First-principles data

BaV3O8 [P21/m] was studied in HSE06 (on a learned potential's structures, which DFT didn't relax again where its forces were small, with any size correction from that potential's own relaxations, and in HSE06's lattice), where its migration barrier for interstitial Cu along the easiest path, by HSE06 equals 0.75 eV. Within r2SCAN meta-GGA, ordered Mg₀.₉₃₇₅Zn₀.₀₆₂₅ [P-6m2] is found to have a formation energy of 0.00 eV/atom. Within r2SCAN meta-GGA, MgZn3Se4 [P-43m] is found to have an electrons' distance to the next band at their edge of 1.35 eV, a holes' least distance to the next band, among the states near their edge of 0.00 eV, a hole mass in the lightest direction of 0.80 mₑ, a hole mass in the heaviest direction of 0.80 mₑ, a distance from the holes' edge to the other spin's of 0.00 eV and a holes' distance to the next band at their edge of 0.00 eV. Within r2SCAN+U, Sr4Ca3Co4Sn(PO4)8 [P1] is found to have a largest atomic moment of 2.60 μB, a magnetisation of 0.00 T and a lead of parallel spins over the best other order of -2 meV per magnetic atom.